First-principles data

Q: What does G0W0@r²SCAN give for Li₃SbO₄ (lithium orthoantimonate) (P2/c, no. 13)?
A: The offset of the lowest direct bandgap above the fundamental bandgap in one-shot GW before excitonic corrections is 0.09 eV.

Q: What does G0W0@r²SCAN give for elpasolite K₂NaYF₆?
A: The offset of the lowest direct bandgap above the fundamental bandgap in one-shot GW before excitonic corrections is 0.00 eV.

Q: What does G0W0@r²SCAN give for Ca₆N₃ClF₂ (P3̄m1, no. 164)?
A: The offset of the lowest direct bandgap above the fundamental bandgap in one-shot GW before excitonic corrections is 0.00 eV.

Q: What does G0W0@r²SCAN give for BaB2Se6 (Cmce)?
A: The offset of the lowest direct bandgap above the fundamental bandgap in one-shot GW before excitonic corrections is 0.00 eV.

Task: estimate the G0W0@r²SCAN result for Ag₃PSe₄ (Pmn2₁, no. 31).
Answer: offset of the lowest direct bandgap above the fundamental bandgap in one-shot GW before excitonic corrections 0.20 eV

Task: estimate the G0W0@r²SCAN result for RbAlBr6 (P1).
Answer: offset of the lowest direct bandgap above the fundamental bandgap in one-shot GW before excitonic corrections 0.05 eV

Task: estimate the G0W0@r²SCAN result for C₉H₁₁O₂N₃S (Cc, no. 9).
Answer: offset of the lowest direct bandgap above the fundamental bandgap in one-shot GW before excitonic corrections 0.00 eV

Q: What does G0W0@r²SCAN give for ordered Hf₀.₅Ti₀.₅O₂ (P2₁2₁2, no. 18)?
A: The offset of the lowest direct bandgap above the fundamental bandgap in one-shot GW before excitonic corrections is 0.00 eV.

Task: estimate the G0W0@r²SCAN result for Li₂CaSiO₄ (lithium calcium silicate) (I4̄2m, no. 121).
Answer: offset of the lowest direct bandgap above the fundamental bandgap in one-shot GW before excitonic corrections 0.47 eV

Task: estimate the G0W0@r²SCAN result for HgZnS2 (R3m).
Answer: offset of the lowest direct bandgap above the fundamental bandgap in one-shot GW before excitonic corrections 0.00 eV

Q: What does G0W0@r²SCAN give for C₁₄H₉N₂Cl (P2₁, no. 4)?
A: The offset of the lowest direct bandgap above the fundamental bandgap in one-shot GW before excitonic corrections is 0.09 eV.

Q: What does G0W0@r²SCAN give for Li₄SnSe₄ (Pnma, no. 62)?
A: The offset of the lowest direct bandgap above the fundamental bandgap in one-shot GW before excitonic corrections is 0.05 eV.

Task: estimate the G0W0@r²SCAN result for Sn₂O₃ (tin sesquioxide) (R3̄, no. 148).
Answer: offset of the lowest direct bandgap above the fundamental bandgap in one-shot GW before excitonic corrections 0.00 eV

Q: What does G0W0@r²SCAN give for wurtz-stannite Li₂CdGeS₄?
A: The offset of the lowest direct bandgap above the fundamental bandgap in one-shot GW before excitonic corrections is 0.00 eV.

Q: What does G0W0@r²SCAN give for Zn₄BeS₅ (I4̄, no. 82)?
A: The offset of the lowest direct bandgap above the fundamental bandgap in one-shot GW before excitonic corrections is 0.00 eV.

Q: What does G0W0@r²SCAN give for LiSnSe2 (Cm)?
A: The offset of the lowest direct bandgap above the fundamental bandgap in one-shot GW before excitonic corrections is 0.14 eV.

Q: What does G0W0@r²SCAN give for Ca₂ZnO₃ (Cmc2₁, no. 36)?
A: The offset of the lowest direct bandgap above the fundamental bandgap in one-shot GW before excitonic corrections is 0.14 eV.

Task: estimate the G0W0@r²SCAN result for KScP₂O₇ (potassium scandium diphosphate) (P2₁/c, no. 14).
Answer: offset of the lowest direct bandgap above the fundamental bandgap in one-shot GW before excitonic corrections 0.09 eV

Task: estimate the G0W0@r²SCAN result for BaAl₂SiS₆ (P1, no. 1).
Answer: offset of the lowest direct bandgap above the fundamental bandgap in one-shot GW before excitonic corrections 0.11 eV